DFT results

## Ca4Mn2O7 (Cmce)
r2SCAN+U results
electron mass (along c): 13 m_e
electron mass (along b): 32 m_e

## BaAuIn2 (Cmcm)
r²SCAN results
quadrupole coupling size (In): 124 MHz
highest NQR line (In): 20.1 MHz

## Rb2ThF7 (C2/c)
r²SCAN results
energy of formation: -3.5 eV per atom

## BaPd2F6 (I4/mmm)
r²SCAN results
gap slope with pressure: -9.4 meV/GPa
calculated gap slope with log volume: 0.71 eV
calculated least direct gap slope with log volume: 0.70 eV
log moment slope with log volume: 0.41
hydrostatic bulk modulus: 75.7 GPa

## ZrTaZn4 (F-43m)
r²SCAN results
volume: 16 Å³ per atom

## LiCaAlH6 (P-31c)
r2SCAN with spin–orbit coupling results
valence spin splitting: 0.00 meV
valence spin splitting coefficient α: 0.00 eV Å
conduction spin splitting: 0.00 meV
conduction spin splitting coefficient α: 0.00 eV Å

## Y2Ti2SiO9 (C2/m)
r²SCAN results
electron density of states mass: 5.0 m_e
effective density of conduction states at 300 K: 2.8e+20 per cm³
distance to the next conduction band: 0.41 eV
hole mass: 6.3 m_e
hole density of states mass: 13 m_e
effective density of valence states at 300 K: 1.1e+21 per cm³

## Dy3S2Cl5 (Pnma)
r²SCAN results
remark: 4f levels left out
gap slope with pressure: 14.6 meV/GPa
calculated gap slope with log volume: -0.78 eV
hydrostatic bulk modulus: 53.2 GPa